Computed values

Ag2Ta2Se5S (space group Cm), uniaxially strained by -2% along [010] by r2SCAN meta-GGA => DOS within ~0.2 eV of EF 0.055 states/eV per atom, strain energy per atom 3.824 meV/atom, uniaxial stress (tension positive) -2.787 GPa
CaGe2P2 (space group R-3m), +1.6% biaxial strain in the (0001) plane by DFT-LDA => DOS within ~0.2 eV of EF 0.087 states/eV per atom
MgLa2CrO6 (space group R-3), +0.8% equibiaxial strain in (0001) by WC => DOS within ~0.2 eV of EF 0.533 states/eV per atom, spin polarization around the Fermi energy 100 %, largest on-site spin moment 1.739 μ_B
TiTaNiCu2 (space group P4/nmm) by mTASK (remark: doubtful) => DOS within ~0.2 eV of EF 0.401 states/eV per atom
VRu3 (space group P63/mmc) by r2SCAN meta-GGA => DOS within ~0.2 eV of EF 1.336 states/eV per atom
PdGaF6 (space group C2/m) by r2SCAN+rVV10 (remark: doubtful: the average over energy may be far from the value at the Fermi level itself, and can even change the other way) => DOS within ~0.2 eV of EF 0.659 states/eV per atom
YPd2Zn3 (space group P6/mmm) by OFR2 => DOS within ~0.2 eV of EF 0.548 states/eV per atom
Cu3Al5 (space group C2/m), at 16 GPa by r2SCAN meta-GGA => DOS within ~0.2 eV of EF 0.298 states/eV per atom
Ta3Cr4 (space group I4/mmm), on the lattice of Ta3Nb4 by r2SCAN meta-GGA => DOS within ~0.2 eV of EF 1.114 states/eV per atom, spin polarization around the Fermi energy -33.63 %, largest on-site spin moment 3.373 μ_B
Cu5Ni (space group P4/mmm) by DFT-LDA => DOS within ~0.2 eV of EF 0.467 states/eV per atom
FeSnSi2 (space group Cmcm) by vdW-DF-cx => DOS within ~0.2 eV of EF 0.442 states/eV per atom
NbRh6Ga (space group P4/mmm) by WC => DOS within ~0.2 eV of EF 0.727 states/eV per atom
Ta2PdSi2 (space group P4/mbm) by BEEF-vdW => DOS within ~0.2 eV of EF 0.527 states/eV per atom
AgCu2AsSe4 (space group I-42m) by DFT-LDA => DOS within ~0.2 eV of EF 0.220 states/eV per atom
TiTa3 (space group Fm-3m) by HSE06 hybrid DFT => DOS within ~0.2 eV of EF 1.331 states/eV per atom, ⟨vF⟩ 4.832 10⁵ m/s
FeAuBi4 (space group P2/m) by r2SCAN meta-GGA => DOS within ~0.2 eV of EF 0.500 states/eV per atom, spin polarization around the Fermi energy -14.28 %, largest on-site spin moment 2.216 μ_B
Zr2Si (space group I4/mcm) by WC => DOS within ~0.2 eV of EF 0.510 states/eV per atom
LuRh2Ni (space group P4/mmm) by DFT-LDA => DOS within ~0.2 eV of EF 1.232 states/eV per atom, ⟨vF⟩ 3.063 10⁵ m/s
Cu2NiSn (space group P4/mmm) by HSE06 hybrid DFT => DOS within ~0.2 eV of EF 0.294 states/eV per atom, ⟨vF⟩ 10.14 10⁵ m/s
HfCrN (space group P4/nmm), uniaxially strained by -1% along [001] by r2SCAN+rVV10 => DOS within ~0.2 eV of EF 0.510 states/eV per atom, strain energy per atom 1.616 meV/atom, uniaxial stress (tension positive) -3.963 GPa
Pb2Cd3SeTe4 (space group I4mm), at 3 GPa by GGA-PBEsol => DOS within ~0.2 eV of EF 0.208 states/eV per atom
W3Ta7 (space group C2/m) by DFT-LDA => DOS within ~0.2 eV of EF 0.998 states/eV per atom
Ag4Co (space group Ibam) by r2SCAN+SOC (remark: doubtful: the run may have ended in a false, metastable or unconverged electronic or spin state) => DOS within ~0.2 eV of EF 0.637 states/eV per atom, largest on-site spin moment 1.847 μ_B, maximum on-site orbital magnetic moment (absolute value) 0.092 μ_B
Zr3Rh3Al2Ga (space group Amm2) by WC => DOS within ~0.2 eV of EF 0.643 states/eV per atom